Computed values

| Formula | Space group | Theory | Result |
|---|---|---|---|
| InAg$_{2}$ | C2/c, #15 | HISS | density of states within about 0.4 eV of the Fermi level 0.241 states/eV per atom |
| ScBS$_{3}$ | C2/m, #12 | r2SCAN | calculated band gap 1.39 eV |